DFT results

Q: What does GW (G₀W₀@PBE) give for HfO2 (P-3m1)?
A: The calculated bandgap energy is 6.37 eV.
Experiment gives HfO2 (monoclinic, P21/c) a band gap of 6.0 eV (approximate).

Task: estimate the PBEsol result for Al2PAs (R3m) (+3% uniaxial strain along [0001], other dimensions held).
Answer: calculated bandgap energy 1.19 eV

Task: estimate the r²SCAN result for GaSc<sub>3</sub>O<sub>6</sub> (R3).
Answer: calculated bandgap energy 4.90 eV

Task: estimate the rev-vdW-DF2 result for Pb7GeO8 (Cm) (-2% biaxial strain in the (001) plane).
Answer: calculated bandgap energy 1.11 eV